Simulation summary

With r²SCAN, we obtain for the (10-10) surface of Sc (P63/mmc) (17.3 Å slab, relaxed in the 1×1 cell, cut between atomic planes 1.92 Å apart) (remark: a lower, probably false magnetic state was set aside) a work function of 3.62 eV. As measured, Sc (hcp, P63/mmc) has a work function of 3.5 eV.

Calculations on the (40-43) surface of Co (P63/mmc) (unreconstructed, terrace ending in a close pair of planes, vicinal to (10-11), lowest-energy edge termination in PBEsol, whose least coordinated atom is Co with 8 neighbours) with LDA on rescaled PBEsol geometries (remark: not checked against measurements) yield a work function of 5.22 eV. Experimentally, Co (hcp, P63/mmc) has a work function of 5 eV.

Calculations on cleavage through a sheet of Pt on Mo sites in the (100) plane of molybdenum (Mo) (#229) (2.52 Pt atoms/nm² (1 per 4 primitive surface cells), charge-neutral supercell, cleaved between atomic layers 1.58 Å apart, Pt on the relaxed cleavage surface) with r²SCAN (remark: r2SCAN probably overstates the clean faces' magnetism) yield a work function (of the face with Pt) of 3.88 eV.

With PBEsol, we obtain for the (210) surface of Rh (Fm-3m) (unreconstructed, vicinal to (110)) (remark: not checked against measurements) a work function of 4.70 eV. Measurements on Rh (Fm-3m) find a work function of 4.98 eV (thermionic).

With LDA on rescaled PBEsol geometries, we obtain for the (4 3 -1) surface of WSi2 (C11b structure, unreconstructed, vicinal to (110), lowest-energy edge termination in PBEsol at midway chemical potentials, whose least coordinated atom is Si with 5 neighbours, stoichiometric) (remark: not checked against measurements) a work function of 4.64 eV.

With r2SCAN+rVV10, we obtain for the (11-20) facet of carbon (C) (#194) (graphitic structure, 16.0 Å slab, relaxed in the 1×1 cell, cut between atomic planes 1.23 Å apart) (remark: may depend on the slab's thickness; the clean faces are a reconstruction, which may need heat to form) a work function of 5.24 eV. In the lab, C (graphite, P63/mmc) shows a work function of 4.7 eV (before K adsorption).

Calculations on cleavage through a sheet of Sn on Fe sites in the (100) plane of elemental iron (Fe) (#229) (3.22 Sn atoms/nm² (1 per 4 primitive surface cells), charge-neutral supercell, cleaved between atomic layers 1.39 Å apart, Sn on the relaxed cleavage surface) with PBEsol yield a work function (of the face with Sn) of 4.21 eV.

With r²SCAN, we obtain for the (001) surface of Cu3Sn (Pmmn) (D0a structure, axes b < c < a, 19.1 Å slab, relaxed in the 1×1 cell, cut between atomic planes 1.51 Å apart, with Sn outermost on both sides) a work function of 4.57 eV.

Calculations on the (375) facet of titanium(III) nitride (TiN) (#225) (unreconstructed step, vicinal (111) with Ti-terminated terraces, second-lowest-energy edge in PBEsol at midway chemical potentials, least-coordinated atom Ti (2 neighbours), stoichiometric) with PBEsol (remark: not checked against measurements) yield a work function of 3.76 eV. As measured, TiN (Fm-3m) has a work function of 4.7 eV.

Calculations on the (833) surface of W (Im-3m) (unreconstructed, vicinal to (211)) with r2SCAN+rVV10 on rescaled PBEsol geometries (remark: not checked against measurements) yield a work function of 4.26 eV. As measured, W (bcc, Im-3m) has a work function of 4.5 eV.

Calculations on cleavage through a sheet of interstitial N in the (111) plane of iridium (Ir) (#225) (3.91 N atoms/nm² (1 per 4 primitive surface cells), charge-neutral supercell, cleaved between atomic layers 2.22 Å apart, N on the relaxed cleavage surface) with r²SCAN yield a work function (of the face with N) of 5.81 eV.

Calculations on the (11-29) surface of Ti (P63/mmc) (unreconstructed, vicinal to (0001)) with r2SCAN+rVV10 on rescaled PBEsol geometries (remark: not checked against measurements; run without spin, though a magnetic state lies lower) yield a work function of 3.80 eV. Measurements on Ti (hcp, P63/mmc) find a work function of 4.33 eV.

Calculations on the (110) facet of vanadium(IV) carbide (VC) (#225) (16.1 Å thick slab, stepped cut, 4.14 × 5.86 Å surface cell) with r²SCAN (remark: r2SCAN probably overstates the clean faces' magnetism; the slab has begun to turn into another phase) yield a work function of 4.18 eV. In the lab, VC (Fm-3m) shows a work function of 3.85 eV (298 K).

Calculations on the (311) facet of elemental ruthenium (Ru) (#225) (slab t = 16.0 Å, (1×1) relaxed, layer spacing at cut d = 1.14 Å) with r²SCAN (remark: r2SCAN probably overstates the clean faces' magnetism) yield a work function of 4.41 eV. As measured, Ru (hexagonal close packed, P63/mmc) has a work function of 4.71 eV.

Calculations on cleavage through a sheet of interstitial He in the (100) plane of Cu (Fm-3m) (3.92 He per nm² or 1 per 4 primitive cells of the plane, neutral cell, cut between atomic planes 1.79 Å apart, with He on the relaxed surface after cleaving) with r²SCAN yield a work function (of the face with He) of 4.54 eV.